Simulation summary

amorphous InGaZnO4 of low density (5.24 g/cm³), O atom (bonded to 1 Ga and 3 Zn at 1.84 to 2.03 Å), defect-free, quenched sample 5 | r2SCAN with semicore states (remark: such values missed their lab check; a learned potential made the glass) | ¹⁷O quadrupole coupling C_Q (eQV_zz/h): 2.31 MHz